Calculated properties

Within rev-vdW-DF2, a 4-layer WSe$_{2}$ slab with the stacking sequence AbA/BcB/CaC/BcB (sites lettered from the bottom, anions in capitals) (remark: not checked against measurements) is found to have a spacing between the facing atomic planes of layers 1 and 2 (from the bottom) of 3.182 Å, a spacing between the facing atomic planes of layers 2 and 3 (from the bottom) of 3.182 Å and a spacing between the facing atomic planes of layers 3 and 4 (from the bottom) of 3.182 Å.
PdSi(010) surface (MnP prototype) with one hydrogen adatom per simulation cell (137 Å² surface cell) was studied in r²SCAN + Boltzmann transport (remark: this method missed its lab check on pure metals), where its diffuseness 1 - p of electron scattering (share of drift momentum lost, 0 if specular) equals 0.636, its added resistivity times thickness per surface of a thick film (averaged over current directions) equals 14.62 μΩ cm nm, its added resistivity times thickness per surface of a thick film (current along [100]) equals 12.09 μΩ cm nm, its added resistivity times thickness per surface of a thick film (current along [001]) equals 17.15 μΩ cm nm, its diffuse-scattering cross-section per defect equals 25.7 Å² and its rise in resistivity times thickness over the clean surface's, scaled to one defect per nm² equals 5.92 μΩ cm nm.
(Zn, Hf)-codoped w-AlN with Zn on 16.7% and Hf on 16.7% of cation sites ((0001) film at -2% biaxial strain, one quasi-random Al32Zn8Hf8N48 cell, single domain) was studied in DFT-PBEsol (remark: not checked against measurements), where its piezoelectric constant e33 equals 1.70 C/m², its piezoelectric constant e31 equals -0.75 C/m², its piezoelectric constant e15 equals -0.47 C/m² and its piezoelectric constant e31,f of a clamped film equals -1.48 C/m².
Within PBE0-D3(BJ)/SMD//B3LYP-D4 with 12 explicit outer waters, the reaction of [MoO$_{4}$]²⁻ with C$_{4}$H$_{6}$O$_{5}$ in water to give [MoO$_{2}$(C$_{4}$H$_{3}$O$_{5}$)(OH)]²⁻ and H$_{2}$O (ligand, in any protonation state: L-malate) (remark: not checked against measurements, and ωB97M-V/SMD's mean absolute error on binding constants is 1.8 log units) is found to have a log10 of the equilibrium constant at 25 °C of 4.2.
B migration by the interstitial mechanism in beta-Ga2O3 in C2/m (path: the lowest for long-range travel along one line, charge +3) was studied in DFT (r2SCAN) (remark: a rival form or path lies close; not checked against measurements), where its lowest principal value of the saddle's elastic dipole less the ground state's orientation average (positive if it expands the crystal) equals -6.4 eV, its middle principal value of the saddle's elastic dipole less the ground state's orientation average (positive if it expands the crystal) equals 1.9 eV and its highest principal value of the saddle's elastic dipole less the ground state's orientation average (positive if it expands the crystal) equals 4.6 eV.
Within LAK on r²SCAN geometries, an O atom (bonded to 1 In, 1 Ga and 2 Zn; 2.74 Å from the defect) at an O vacancy holding one H (charge +1; as H on metal; the missing O was bonded to 2 Ga and 1 Zn; nearest metals Ga at 1.7 Å, Ga at 1.9 Å, Zn at 2.0 Å, In at 3.2 Å and Zn at 3.4 Å) in amorphous indium gallium zinc oxide with an atomic ratio of In:Ga:Zn = 1:1:2 (remark: such values missed their lab check; a learned potential made the glass) is found to have a quadrupole coupling C_Q of ¹⁷O of -2.62 MHz.
Within binary-encounter-Bethe (BEB) theory on Hartree-Fock orbitals with an ωB97M-V threshold, gaseous Ru(allyl)I(CO) (name: (allyl)(carbonyl)iodoruthenium) (remark: not checked against measurements; Hartree-Fock's electronic state may differ from DFT's) is found to have a peak total electron-impact ionization cross section of 19.5 Å² and an electron energy at the peak of the ionization cross section of 72 eV.
Within ωB97X-D3(BJ), gaseous Ni(CH3O)(acac) (acac: acetylacetonate) is found to have a dipole moment of 3.73 D.
Be incorporated on the Hf sublattice in monoclinic hafnium(IV) oxide (net spin 0 μB at charge 0 and 1 μB at charge -1, in a metastable form at charge 0) was studied in DFT (r2SCAN) (remark: it has rearranged away from the named sites; the same atoms are lower as another defect; one charge is never the lowest (negative U); one vibration describes it poorly; from an extrapolated curve; such values missed their lab check), where its Huang Rhys factor (charge 0, from the geometry of charge -1) equals 17 and its Huang Rhys factor (charge -1, from the geometry of charge 0) equals 140.
The Au–F complex ($\mathrm{Au_{Si}}$–$\mathrm{F_{i}}$) in Si (elemental silicon) (charge -1, spin 1/2, about Cs symmetry, nucleus: Si with 3 Si at 2.32 to 2.36 Å and 1 Au at 2.43 Å, with the most spin) was studied in r²SCAN on HSE06 geometries (remark: sensitive to the k-mesh; the isotropic part lacks core polarization), where its isotropic ²⁹Si hyperfine coupling a equals -190 MHz and its axial ²⁹Si hyperfine coupling b (A∥ = a + 2b) equals -30.5 MHz.
the post-reaction complex for the gas-phase ligand metathesis Al(CH$_{3}$)$_{3}$ + AlI$_{3}$ → Al(CH$_{3}$)$_{2}$I + Al(CH$_{3}$)I$_{2}$ (singlet) was studied in ωB97M-V//ωB97X-D3(BJ) (remark: not checked against measurements), where its enthalpy at 298 K relative to the separated reactants equals -140.9 kJ/mol.
Within detailed balance with unit sticking on RPBE//rev-vdW-DF2, CHCOH/Rh(211) (remark: the same calculation in rev-vdW-DF2 missed its lab check on binding energies) is found to have a log10 of the desorption rate constant in s⁻¹ (200 °C) of -10.3, a log10 of the desorption rate constant in s⁻¹ (300 °C) of -5.3 and a log10 of the desorption rate constant in s⁻¹ (400 °C) of -1.8.
Within B2GP-PLYP-D3(BJ)//ωB97X-D3(BJ), gas-phase TeHI fragmenting into TeI and atomic hydrogen (remark: not checked against measurements) is found to have a bond dissociation energy at 0 K of 2.42 eV.
As incorporated on the O sublattice in monoclinic zirconium(IV) oxide (charge 0, spin 1/2, on the O site with 3 Zr at a mean 2.09 Å, about C1 symmetry, nucleus: Zr with 6 O at 2.07 to 2.29 Å and 1 As at 2.53 Å, 2.53 Å from the atom with the most spin) was studied in hybrid DFT (HSE06) (remark: this charge is never the stable one), where its net f spin on the atom (in its PAW sphere) equals 0.001 electrons.
Within r²SCAN on r²SCAN+rVV10 geometries, an F atom (bonded to Si; one of 2 alike) of intact adsorbed SiF2 on Ir(111)-(2×2) with 0.25 ML of O in fcc sites (coverage 0.98 per nm²) (remark: a bond of the surface opens) is found to have a Bader charge of F (ground state) of -0.83 e, a Bader charge of F (with the core hole, counting its charge) of -0.04 e, an adsorbate's gain of Bader electrons with the core hole (which overstates the charge transfer) of 0.62 and a range of the initial-state F 1s shifts over the like atoms (highest less lowest) of 0.08 eV.
Within r²SCAN on r²SCAN+rVV10 geometries, a Cl atom (in Cl3Mo; bonded to Mo, and to Al of the surface; one of 3 alike) of the adsorbed product of the step MoCl4* → MoCl3* + Cl* (earlier: MoCl5 dissociates at its bond to Cl) on clean Al(111) surface (coverage 0.91 per nm²) (remark: the product may have lower forms) is found to have a Bader charge of Cl (ground state) of -0.76 e, a Bader charge of Cl (with the core hole, counting its charge) of -0.10 e, an adsorbate's gain of Bader electrons with the core hole (which overstates the charge transfer) of 0.68 and a range of the initial-state Cl 2p3/2 shifts over the like atoms (highest less lowest) of 0.15 eV.